1. monoclinic KAsH [C2/m, monoclinic]: r2SCAN meta-GGA average partial charge on potassium by Bader partitioning 0.79 e, average partial charge on arsenic by Bader partitioning -0.43 e, average partial charge on hydrogen by Bader partitioning -0.36 e
2. triclinic C₁₈H₂₆MgN₈O₁₀S₂ [P1̄, triclinic]: r2SCAN+rVV10 average partial charge on magnesium by Bader partitioning 1.78 e, average partial charge on carbon by Bader partitioning 0.30 e, average partial charge on oxygen by Bader partitioning -1.30 e, average partial charge on nitrogen by Bader partitioning -0.45 e, average partial charge on hydrogen by Bader partitioning 0.34 e, average partial charge on sulfur by Bader partitioning 0.32 e